rhombohedral ordered Rb<sub>0.25</sub>K<sub>0.75</sub>TlCl<sub>2</sub> in R-3m; r2SCAN+rVV10; volume per atom 31.9 Å³/atom
monoclinic Ba<sub>2</sub>InNpS<sub>6</sub> in P2<sub>1</sub>/c; r2SCAN+rVV10; volume per atom 26.0 Å³/atom
rhombohedral Y<sub>2</sub>Zn<sub>16</sub>Ga in R3m; r2SCAN; volume per atom 15.5 Å³/atom
orthorhombic Sm<sub>6</sub>Co<sub>2</sub>In in Immm; r2SCAN; volume per atom 26.8 Å³/atom
orthorhombic Y<sub>2</sub>FePuO<sub>8</sub> in Cmmm; r2SCAN+U; volume per atom 13.6 Å³/atom
trigonal Mg<sub>3</sub>Ni<sub>2</sub>Rh in P-3m1; r2SCAN; volume per atom 14.0 Å³/atom
tetragonal ordered Hf<sub>0.5</sub>Ti<sub>1.5</sub>Ru in P4/mmm; r2SCAN; volume per atom 16.0 Å³/atom
monoclinic BaPb<sub>5</sub>Br<sub>12</sub> in C2/m; r2SCAN+rVV10; volume per atom 36.0 Å³/atom
orthorhombic Rb<sub>2</sub>BaNpO<sub>5</sub> in Immm; r2SCAN; volume per atom 19.3 Å³/atom
monoclinic Ca<sub>2</sub>PuHfN<sub>4</sub> in P2/m; r2SCAN; volume per atom 14.0 Å³/atom
tetragonal BaMgIn<sub>2</sub>Al in I-4m2; r2SCAN; volume per atom 27.9 Å³/atom
orthorhombic Rh<sub>3</sub>Cu<sub>5</sub> in Cmmm; r2SCAN; volume per atom 12.5 Å³/atom